DFT results

Within PBE0-D3(BJ), the gas-phase reaction MoO2(acac)2 → MoO(acac)2 + O (acac: acetylacetonato) is found to have a Mo-O bond length to the leaving ligand in the reactant of 1.675 angstrom, a total Wiberg-Mayer bond order to the leaving ligand of 1.86, a relaxed force constant of the dissociating bond of 818 N/m, a net Bader charge on the leaving group in the reactant of -0.80 e and a De to unrelaxed fragments of 656 kJ mol⁻¹.